Computed values

FePo2 (P-3m1) | r²SCAN+rVV10 | formation energy: 0.15 eV per atom
NiPd2 (P4/mmm) | r²SCAN | largest atomic moment: 1.04 μB | magnetisation: 0.45 T | size of the spin polarisation at Fermi level: 71 % | lead of parallel spins over the best other order: 10 meV per magnetic atom
Fr4Sr3CaBi4 intermetallic (P-42m) | r²SCAN+rVV10 | formation energy: -0.88 eV per atom
Mo3C2P (P-6m2) | r²SCAN | shear modulus: 209 GPa | Young's modulus: 511 GPa
distorted 1T-NbTe2, (20-1) slab | r²SCAN+rVV10 | surface energy: 0.24 J/m²
HfZr2Ta2Al2Si (Cmcm) | r²SCAN | shear modulus: 93 GPa | Young's modulus: 231 GPa
Cs2UO4 (I4/mmm) | HSE | Young's modulus in HSE06: 54 GPa | shear modulus: 22 GPa | bulk modulus: 36 GPa | shear modulus of the softest plane and direction: 9.3 GPa | minimum thermal conductivity: 0.5 W/(m K)
barium ruthenium oxide BaRu2O5 (R3m) | r²SCAN (remark: the magnetic order is undecided) | largest atomic moment: 1.30 μB | magnetisation: 0.00 T | size of the spin polarisation at Fermi level: 0.00 % | lead of parallel spins over the best other order: -6 meV per magnetic atom
LaHfSbO5 (C2/m) | r²SCAN+rVV10 | magnetic moment: 0.00 μB per atom
strontium copper oxide Sr2CuO3 (Immm) | r²SCAN | magnetic moment: 0.00 μB per atom
barium magnesium oxide BaMgO2 (P3_121) | r²SCAN | magnetic moment: 0.00 μB per atom
Sr5CoP4 (P-4m2) | r²SCAN | density: 3.75 g/cm³ | energy above competing phases: 183 meV/atom | cohesive energy: 3.70 eV/atom
Mg2SiB48C2 (C222), start: r²SCAN | GW (G0W0 from r²SCAN) | calculated band gap: 2.37 eV
Hf5CuAs3 (P63/mcm) | r²SCAN | formation energy: -0.76 eV per atom
sodium indium germanide NaInGe (P4/nmm), (001) slab | r²SCAN | surface energy: 0.25 J/m²
tungsten boride WB4 (P6_3/mmc), (10-10) slab | r²SCAN | surface energy: 2.97 J/m²
molybdenum sulfide MoS4 (P1) | HSE | calculated band gap: 2.07 eV; vs observed: MoS4 (amorphous): optical gap = 1.55 eV (film, S/Mo ratio approximately 4, pulsed laser deposited, Tauc plot)
chromium iron arsenide CrFe3As3 (P2_1/m) | r²SCAN+rVV10 | magnetic moment: 0.00 μB per atom
manganese iridium silicide Mn3IrSi (P2_13), (110) slab | r²SCAN | surface energy: 1.96 J/m²
Ba2LaAg2 intermetallic (P4/mmm) | r²SCAN | calculated band gap: 0.00 eV
Nb2SeO7 (C2) | the learned potential PET-MAD, at its own relaxed structure and not DFT's | volume in a learned potential, at its own relaxed structure: 15.56 Å³ per atom | formation energy in a learned potential, at its own relaxed structures: -2.208 eV per atom | energy above rivals in a learned potential, at its own relaxed structures: 28 meV per atom
Cs3FeI3Br2F (P1) | r²SCAN+U (remark: the magnetic order is undecided) | magnetic moment: 0.40 μB per atom
yttrium manganese oxide YMn2O4 (R3m) | r²SCAN | calculated band gap: 0.28 eV
BC3N (P3m1), (0001) slab | r²SCAN | surface energy: 0.05 J/m²
GeTeS4 (C2) | r²SCAN+rVV10 | volume: 25.6 Å³ per atom
tantalum vanadium manganese silicide Ta3V6MnSi2 (P3m1) | r²SCAN | volume: 14.3 Å³ per atom
Ti4GeN3 (P6_3/mmc), (10-12) slab | r²SCAN | work function: 3.31 eV
kyanite (Al2SiO5) (P-1) | r²SCAN | bulk modulus: 192 GPa; vs observed: bulk modulus = 193 GPa (kyanite, K' = 4)
Ni2Pt3 intermetallic (Immm) | r²SCAN | formation energy: -0.10 eV per atom
GeMoSe5 (R3m) | r²SCAN+rVV10 | magnetic moment: 0.00 μB per atom
Mg2MnAl3 intermetallic (Cmcm) | r²SCAN | density: 2.97 g/cm³ | energy above competing phases: -2 meV/atom | cohesive energy: 3.05 eV/atom | states at Fermi level: 0.30 per eV per atom
ScVWO7 (P-1) | r²SCAN+rVV10 | magnetic moment: 0.00 μB per atom